DFT results

Crystal	Case	Theory	Remark	Result
fluorine adatom on iridium (110)	-	transition-state theory on RPBE with PBEsol's prefactor	the same calculation in r2SCAN+rVV10 missed its lab check on barriers	k_hop,2 per path, second-easiest direction (T = 25 °C) 1.7e+06 s⁻¹; k_hop,2 per path, second-easiest direction (T = 100 °C) 2.8e+07 s⁻¹; k_hop,2 per path, second-easiest direction (T = 250 °C) 7e+08 s⁻¹; k_hop,2 per path, second-easiest direction (T = 400 °C) 4.2e+09 s⁻¹
amorphous SiO2 with 1.4 free OH per nm²	etch step (*O)3Si(OH) + HF(g) + H2O(g) → (*O)2SiF(OH) + *OH + H2O(g) (HF breaking the Si-O back bond, with H2O as the proton's relay), at the Si that starts bonded to O at 1.62, O at 1.64, O at 1.64 and O at 1.66 Å, whose 1.66 Å bond breaks, 1.45 nm² cell	r2SCAN+rVV10	this method missed its lab check on barriers; a lower path may exist; one patch of a glass that a learned potential made; one site of one small amorphous model; the saddle covers only part of the step; the surface is metastable, as it has a lower form	E_act (adsorbed reactants → TS) 0.44 eV; transition-state energy minus the sum of the isolated reactant energies -0.80 eV; energy barrier for the back reaction from the adsorbed product complex 2.14 eV; largest forward energy span between any two states of the reaction profile, including desorption 0.70 eV